Calculated properties

We ran r2SCAN ΔSCF on r2SCAN+rVV10 geometries on an F atom (bonded to Cl; F-Cl 1.66 Å) of intact adsorbed ClF3 on fluorinated monoclinic HfO2(001), with 7.6 bridging F per nm² (coverage 0.95 per nm²) (remark: its lab check passed, but had no case like this; one of several forms of this termination; the surface is metastable, as it has a lower form; at best metastable, as a reacted form is lower; less sure, as electrons probably drifted into a level that the hole pulls down) and found that its F 1s core-level binding energy (CLBE, from the surface's pre-adsorption vacuum level, aligned to one measured peak) is 692.81 eV.